According to HSE06, Cu₂MgGeSe₄ (space group #82) has a mean atomic volume of 22.9 Å³ per atom. At the PBEsol level, K2Li2SrP2 (space group R-3m) (-1% biaxial strain in the (0001) plane) shows a mean atomic volume of 29.3 Å³ per atom. According to PBEsol, TiNb₂Ru₄Al (space group #160) (R3m-type order, 50% pairs of dissimilar atoms) has a density of states within about 0.4 eV of the Fermi energy of 0.524 states/eV per atom and an E − E(R3̄m order, 100% unlike pairs) of 9.951 meV/atom. At the GW (G0W0 from HSE06) level, SnBrI (space group #62) (+1.5% (001) biaxial strain) shows a theoretical band gap of 3.60 eV. According to MACE-MPA-0+D3(BJ) (machine-learned potential), Al₅N₃As₂ (space group #5) has a frequency of the lowest Γ-point optical mode (negative values denote imaginary frequencies) of 135.1 cm-1. According to TM, Hf₄N₃ (space group #166) ((0001) biaxial strain, ε_∥ = +3%, ε_⊥ = 0) has a density of states within about 0.2 eV of the Fermi energy of 0.346 states/eV per atom. According to SevenNet-0 (machine-learned potential), MnPdSeS₃ (space group #8) (remark: doubtful: it includes the strain energy of another functional's geometry) has an enthalpy of formation of -0.30 eV/atom. At the PBEsol level, Fe₇Ni (space group #47) (+2% (100) biaxial strain) (remark: doubtful) shows an E(ε) − E(0) of 4.926 meV/atom.